First-principles data

DFT-r2SCAN gives a neutral Ca vacancy defect (9-fold site) in Ca₃Pt₂Ge₃ [P2₁/m] (32-atom supercell) a density of states N(E) averaged over approximately EF ± 0.4 eV of 0.472 states/eV per atom.
r²SCAN+rVV10 gives the (110) facet of NbVMo₃ [Cmcm] (film thickness 8.5 Å) a density of states N(E) averaged over approximately EF ± 0.2 eV of 0.728 states/eV per atom.